{"compound": "C", "space_group": "Fd-3m", "system": "F on C's site, charge +2, spin 1/2, about C3v symmetry, nucleus: F with 1 C at 1.46 Å, part of the defect, 1.95 Å from the atom with the most spin", "method": "r2SCAN on HSE06 geometries", "Voronoi spin population of the atom [electrons]": 0.071}
{"compound": "alpha-quartz SiO2", "space_group": "P3221", "system": "C on Si's site next to Mg on Si's site, charge -1, spin 1/2, about C1 symmetry, nucleus: Si with 4 O at 1.60 to 1.66 Å, 1.66 Å from the atom with the most spin", "method": "PBEsol on HSE06 geometries", "Voronoi spin population of the atom [electrons]": -0.004}
{"compound": "monoclinic hafnium oxide", "system": "interstitial tantalum atom (Ta(i)), charge -2, spin 1/2, about C1 symmetry, nucleus: Hf with 7 O at 2.03 to 2.28 Å, 4.32 Å from the atom with the most spin", "method": "r2SCAN on HSE06 geometries", "remark": "this charge is never the stable one", "Voronoi spin population of the atom [electrons]": 0.002}
{"compound": "diamond cubic silicon", "space_group": "Fd-3m, no. 227", "system": "complex of an interstitial hydrogen atom and a substitutional carbon dopant (H(i)–C(Si)), charge 0, spin 1/2, about C3v symmetry, nucleus: Si with 4 Si at 2.35 to 2.37 Å, 3.86 Å from the atom with the most spin, mean of 6 alike", "method": "DD-PBE0 on HSE06 geometries", "Voronoi spin population of the atom [electrons]": 0.006}